* α-cristobalite SiO2(101) terminated by 4.9 non-geminal single silanol groups per nm², reaction O-H* + SiMe3Cl + MeNH2 → O-SiMe3* + MeNH2·HCl (first ligand exchange), 1.63 nm² cell: r²SCAN+rVV10 difference in zero-point energy between the transition state and the adsorbed state 0.02 eV, zero-point correction to E_TS, with the separated reactants as the zero of energy 0.06 eV, zero-point correction to the co-adsorption energy of both molecules before reaction 0.04 eV, ZPE correction to the reaction energy, separated reactants → separated products -0.06 eV
* clean Si(100)-p(2×2) surface with asymmetric dimers, N atom (bonded to H and 2 C, and to Si of the surface) of intact adsorbed HNMe2, coverage 0.85 per nm²: r²SCAN on r²SCAN+rVV10 geometries net Bader charge of the nitrogen atom in the ground state -1.38 e, Bader charge on N in the core-hole state, including the charge of the hole -1.31 e, increase in the adsorbate's Bader electron population with the core hole (an overestimate of the charge transfer) 0.26
* Si–O bond cleavage in Si(OSiH3)2(OH)-OSiH3 (a cluster model of SiO2) by HF together with H3O⁺ in aqueous solution, 3 further explicit waters, etchant at 1 mol/L, its parts already together, associative path: PBE0-D3(BJ)/SMD//B3LYP-D4 (remark: this method missed its lab check) effective activation Gibbs energy at 25 °C (maximum rise above the lowest preceding minimum, reactants included) 73.9 kJ mol⁻¹, log10 of the reaction rate per bond in 1/s from the Eyring equation at 25 °C with the preassociated etchant complex at 1 M -0.2
* clean C54 TiSi2(001) surface, surface Ti atom (bonded to 7 Si, and to N of the adsorbate; 0.2 Å above the adsorbate-free surface's top heavy atom) beside intact adsorbed SiMe3(NMe2), coverage 0.64 per nm²: r²SCAN ΔSCF on r²SCAN+rVV10 geometries (remark: its lab check passed, but had no case like this; the thin slab distorts; the surface is metastable, as it has a lower form; its calibration, in a metal, may not carry over; a bond of the surface opens) Fermi-referenced Ti 2p3/2 XPS binding energy calibrated to a single measured peak 454.14 eV
* hydroxylated monoclinic HfO2(-111), with 2.3 terminal OH and 2.3 bridging OH per nm², C atom (bonded to H, 2 C and Ru; one of 4 alike) of intact adsorbed tricarbonyl(1,3-cyclohexadiene)ruthenium, coverage 0.76 per nm²: PBEsol ΔSCF on r²SCAN+rVV10 geometries (remark: its lab check passed, but had no case like this) C 1s XPS binding energy referred to the vacuum level of the surface before adsorption and calibrated to a single measured peak 290.05 eV
* β-gallium(III) oxide (C2/m), interstitial H, in its lowest form at each charge: HSE06 (remark: not checked against measurements) algebraically smallest eigenvalue of P_ij, the elastic dipole tensor, in the +1 charge state with E_F at the valence-band edge (positive if the crystal expands) 2.6 eV, intermediate principal component of the defect elastic dipole in charge state +1, Fermi energy at the valence-band maximum, positive for a defect that expands the host 2.7 eV, P_1 in the +1 charge state for E_F = E_v (elastic dipole principal values ordered P_1 ≥ P_2 ≥ P_3, positive for dilatation of the crystal) 4.5 eV
* BHCl on Mo(110): rev-vdW-DF2 net Bader charge of the adsorbate -0.73 e, adsorbate-induced work function change, one adsorbate per 1.12 nm² -0.08 eV, wavenumber of the stiffest harmonic adsorbate mode 1979 cm^-1
* clean Ru(0001) surface, bis(cyclopentadienyl)ruthenium adsorbed on a full inhibitor layer of aniline (bound by aniline → C6H6N* + ½ H2; 1.9 per nm²), less one molecule per cell,, 1.57 nm² cell: r²SCAN+rVV10 (remark: not checked against measurements) energy change on adsorption of the intact molecule (negative if bound) -2.40 eV
* w-aluminum nitride, P-for-Al substitution, charge 0, atom: Al with 5 N at 1.94 to 2.06 Å, 4.8 Å from the defect: r²SCAN ΔSCF (remark: such values missed their lab check, which had only other elements) Al 2p core-level shift (CLS) referenced to the ideal bulk crystal -0.42 eV, Al 2p initial-state CLS vs. defect-free bulk -0.32 eV, ΔE_B(Al 2p) due to final-state effects (vs. the pristine host) -0.10 eV
* gaseous SeO2Cl2⁻, doublet, anion of: dichlorodioxoselenium: ωB97X-D3(BJ) Se Hirshfeld charge 0.50 e, charge on each oxygen atom by Hirshfeld partitioning -0.40 e, charge on each chlorine atom by Hirshfeld partitioning -0.35 e, Hirshfeld ρ_s(Se) 0.23, Hirshfeld spin density on each oxygen atom 0.10, Hirshfeld spin density on each chlorine atom 0.29
* gaseous InCl3(NHMe2), name: trichloro(dimethylamine)indium: ωB97X-D3(BJ) zero-point energy E_ZP 2.719 eV
* missing Si atom close to the Si4O5N2/Si(001) heterointerface, 8.9 Å into the Si from interface 2, at a site bonded to 4 Si: TASK (remark: one site in one model; a nearby site is lower; a lower state of another sort isn't counted; a broken-symmetry spin state; the same calculation in HSE06 missed its lab check) defect level (0/-1) above E_V of silicon 0.53 eV
* V_O in a-InGaZnO4 (cooling rate 270 K/ps), 168-atom sample no. 3, Fermi level at the conduction band minimum, against ½O2: DD-PBE0 (remark: a learned potential made the glass; not checked against measurements) minimum formation energy among the sites for charge +2 3.24 eV, minimum formation energy among the sites for charge 0 2.04 eV
* otherwise H-terminated Si(001)-(2×1), reaction SbH3(g) → SbH2* + H* (dissociative adsorption; SbH2 goes to the Ge atom and H to the Si atom) at the two atoms of one dimer (bare Si and bare Ge), 2.36 nm² cell: r²SCAN+rVV10 difference in zero-point energy between the transition state and the adsorbed state -0.03 eV, zero-point correction to E_TS, with the separated reactants as the zero of energy 0.03 eV, zero-point vibrational contribution to ΔE_ads in the pre-reaction state 0.06 eV, change in zero-point energy from the separated reactants to the product 0.08 eV
* hydroxylated monoclinic ZrO2(-111), with 4.5 bridging OH per nm², N atom (in C12H33HfN4; bonded to 2 C and Hf, and to Zr of the surface) of reacted Hf(NEtMe)4 (turned into C12H33HfN4 (with H from the slab, on O and Zr)), coverage 0.75 per nm²: PBEsol ΔSCF on r²SCAN+rVV10 geometries (remark: not checked against measurements; other products may be lower) N 1s BE shift with respect to N attached to 2 C and one Hf in gas-phase tetrakis(ethylmethylamino)hafnium -0.26 eV
* gas-phase reaction Zr(OEt)4 → Zr(OH)(OEt)3 + C2H4: transition-state theory on ωB97M(2)//PBE0-D3(BJ) (remark: not checked against measurements) common logarithm of the unimolecular rate coefficient in the high-pressure limit (s⁻¹), 200 °C -16.4, common logarithm of the unimolecular rate coefficient in the high-pressure limit (s⁻¹), 300 °C -11.0, common logarithm of the unimolecular rate coefficient in the high-pressure limit (s⁻¹), 400 °C -7.2